Computed values

When La4As3Te in Pmmm is calculated with r2SCAN+rVV10, the avg. Bader vol. (La) is 23.4 Å^3, the avg. Bader vol. (As) is 36.6 Å^3 and the avg. Bader vol. (Te) is 40.3 Å^3. When trigonal Ca$_6$N$_3$HBr$_2$ in P$\bar{3}$m1 is calculated with r2SCAN meta-GGA, the bulk modulus B$_0$ is 58 GPa. We ran r2SCAN meta-GGA on tetragonal CaAg$_4$Al$_2$ in I4/mmm and found that its average QTAIM charge of Ca is 1.40 e, its average QTAIM charge of Ag is -0.73 e and its average QTAIM charge of Al is 0.77 e. We ran r2SCAN meta-GGA on CuPtAsSe2 in Cmc21 and found that its avg. Bader vol. (Cu) is 14.2 Å^3, its avg. Bader vol. (Pt) is 19.2 Å^3, its avg. Bader vol. (As) is 17.4 Å^3 and its avg. Bader vol. (Se) is 23.3 Å^3. When rhombohedral Na$_2$TlCeI$_6$ in R3 is calculated with r2SCAN+U, the Ce–I nearest-neighbor distance is 3.16 Å, the Na–I nearest-neighbor distance is 3.19 Å and the Tl–I nearest-neighbor distance is 3.43 Å. When monoclinic Cr$_2$VSe$_4$ in C2/m is calculated with r2SCAN meta-GGA, the K/G is 1.45, the longitudinal sound velocity is 4.75 km s⁻¹, the shear sound velocity is 2.85 km s⁻¹, the average speed of sound is 3.15 km s⁻¹, the θ$_{Debye}$ is 348 K and the minimum lattice thermal conductivity is 0.80 W/m·K. When orthorhombic TiPd$_4$Pt in Cmmm is calculated with r2SCAN meta-GGA, the width of the energy range where the principal components of Re ε differ in sign is 0.00 eV and the average interband dielectric loss factor ε″ over the 800–2500 nm band is 45. We ran r2SCAN+rVV10 on monoclinic Ni$_2$FeSe$_3$ in P2$_1$/m and found that its volume per atom is 17.9 Å³ per atom. When tetragonal K$_2$PbP$_4$O$_{12}$ in I$\bar{4}$ is calculated with r2SCAN meta-GGA, the number of electrons in occupied 3p states per K atom is 6.0, the occupied K 3p band centre relative to the VBM is -11.39 eV, the number of electrons in occupied 6s states per Pb atom is 1.9, the occupied Pb 6s band centre relative to the VBM is -4.50 eV, the number of electrons in occupied 6p states per Pb atom is 0.8 and the occupied Pb 6p band centre relative to the VBM is -4.10 eV. We ran r2SCAN+U+rVV10 on monoclinic K$_2$VCl$_4$F$_2$ in C2/m and found that its number of electrons in occupied 3p states per K atom is 6.0, its occupied K 3p band centre relative to the VBM is -11.42 eV, its number of electrons in occupied 3d states per V atom is 3.0, its occupied V 3d band centre relative to the VBM is -2.93 eV, its number of electrons in occupied 3p states per Cl atom is 5.5 and its occupied Cl 3p band centre relative to the VBM is -1.54 eV. When La2Au6Ge3 in P-62m is calculated with r2SCAN meta-GGA, the PDOS(E$_F$) of lanthanum 5d orbitals per eV per atom of La is 0.62, the PDOS(E$_F$) of lanthanum 4f orbitals per eV per atom of La is 0.10, the PDOS(E$_F$) of gold 5d orbitals per eV per atom of Au is 0.12, the PDOS(E$_F$) of germanium 4s orbitals per eV per atom of Ge is 0.030 and the PDOS(E$_F$) of germanium 4p orbitals per eV per atom of Ge is 0.50. When rhombohedral U$_4$PS$_3$ in R$\bar{3}$m is calculated with r2SCAN meta-GGA, the U–P nearest-neighbor distance is 2.80 Å and the U–S nearest-neighbor distance is 2.80 Å.